Simulation summary

With r²SCAN, we obtain for CoCu5Sn6 (R-3) a cell length a of 7.074 Å and a lattice parameter c of 15.13 Å.
With rVV10, we obtain for CrMn3Te8 (R-3m) a wavenumber of the lowest-lying optical phonon at the Brillouin zone centre (negative if imaginary) of 67.66 cm⁻¹.
Calculations on the (001) surface of Pb7Se6Te (C2/m) (9.6 Å film) with HSE06 yield an ionization potential of 4.76 eV.
With r²SCAN, we obtain for the (110) face of ZrRh5In4 (P4/mmm) (4.6 Å thick film) an electronic density of states near the Fermi level (within about 0.2 eV) of 0.621 states/eV per atom.
Calculations on a zinc-on-aluminum substitution (Zn_{Al}) in Ca2Al2Se5 (P-3m1) (on 1 of 8 sublattice sites) with r2SCAN+D3(BJ) yield a substitution energy E_sub of 1.34 eV.
Calculations on an indium-on-tin substitution (In_{Sn}) (next to 6 Ag and 6 Sn) in Pd4Ag5Sn3 (P3m1) (on 1 of 12 sublattice sites) with r²SCAN yield a cell length a of 3.104 Å, a lattice parameter c of 26.41 Å, a mean dopant–neighbour distance over the 12 closest atoms of 3.054 Å and a relative change in mean atomic volume of -0.305 %.
Calculations on the (100) face of Ti5PtZn2 (I4/mmm) (9.5 Å thick film) with HISS yield a calculated electronic band gap of 0.00 eV.
Calculations on an antimony-on-silicon substitution (Sb_{Si}) in Mn2AlSi (P4/mmm) (on 1 of 8 sublattice sites) with PET-OMat-S (machine-learned potential) yield a substitution energy E_sub of 2.48 eV.
Calculations on the (110) surface of Pb4Se3Te (P4/mmm) (15.5 Å film) with vdW-DF3-opt2 yield an EA of 4.19 eV.
Calculations on Ga4NP2Sb (Pmm2) with r2SCAN+SOC yield an electronic density of states near the Fermi level (within about 0.4 eV) of 0.115 states/eV per atom.
Calculations on Ti6PtTe2 (P-62m) with PBEsol (remark: without LO-TO splitting) yield a highest-frequency Γ mode without LO–TO splitting of 308 cm⁻¹.
With WC, we obtain for the (001) face of Ba2Si (Pnma) (19.9 Å thick film) (remark: doubtful: it includes the strain energy of another functional's geometry) an E_surf of 0.45 J/m2.
Calculations on an iron-on-indium substitution (Fe_{In}) in InSiTe3 (P-31m) (on 1 of 6 sublattice sites) with B1WC (remark: doubtful: the run may have ended in a false, metastable or unconverged electronic or spin state) yield a calculated width of the largest electronic gap close to E_F of 0.823 eV, a calculated gap between the highest occupied and lowest unoccupied levels of 0.823 eV, a net magnetic moment of the simulation cell (spin only) of 1 μ_B and a maximum atom-resolved spin moment of 2.294 μ_B.
Calculations on the (100) surface of FePt3Ga (C2/c) (4.4 Å film) with PBEsol yield an electronic density of states near the Fermi level (within about 0.2 eV) of 0.684 states/eV per atom, a spin polarisation near the Fermi level of -26.25 % and a maximum atom-resolved spin moment of 3.251 μ_B.
Calculations on an arsenic-on-selenium substitution (As_{Se}) (site 2 of 3) in Cd5ZnSe5Te (P3) (on 1 of 15 sublattice sites) with PBEsol (remark: doubtful) yield a net magnetic moment of the simulation cell (spin only) of 0.500 μ_B and a maximum atom-resolved spin moment of 0.107 μ_B.
Calculations on NiBi (Cmcm) with LDA yield an electronic density of states near the Fermi level (within about 0.2 eV) of 0.616 states/eV per atom and a mean Fermi speed of 5.388 10⁵ m/s.
With r²SCAN, we obtain for a neutral vacancy on the platinum sublattice (V_{Pt}) in Hf2Pt3Ni3 (P63/mmc) (48-atom simulation cell) an electronic density of states near the Fermi level (within about 0.4 eV) of 0.220 states/eV per atom.
With HSE12s, we obtain for CrPt4Cu3 (C2/m) an electronic density of states near the Fermi level (within about 0.4 eV) of 0.320 states/eV per atom and a maximum atom-resolved spin moment of 3.394 μ_B.
With SevenNet-0 (machine-learned potential), we obtain for Ta7NbPb (Imm2) a formation enthalpy of 0.11 eV per atom.
Calculations on Au6CuAgSn6 (R3) with PBEsol yield an atomic volume of 22.1 Å3/atom.
With LDA (VWN), we obtain for W substituting for Ca in CaCuO2 (P4/mmm) (25% W) an electronic density of states near the Fermi level (within about 0.4 eV) of 0.410 states/eV per atom.
Calculations on the (110) face of Pt4PdZn5 (P4/mmm) (6.0 Å thick film) with r2SCAN+SOC yield a work function φ of 4.76 eV.
Calculations on B substituting for Si in Sr2SiCN4 (C2/m) (1 in 4) with PBEsol yield a calculated width of the largest electronic gap close to E_F of 1.145 eV and a calculated gap between the highest occupied and lowest unoccupied levels of 0.000 eV.
With vdW-DF-cx, we obtain for a neutral iron-on-cobalt antisite defect (Fe_{Co}) in ZrFeCo4 (F-43m) (24-atom supercell, elemental reference states) (remark: doubtful: it includes the strain energy of another functional's geometry) a defect formation energy of 0.01 eV.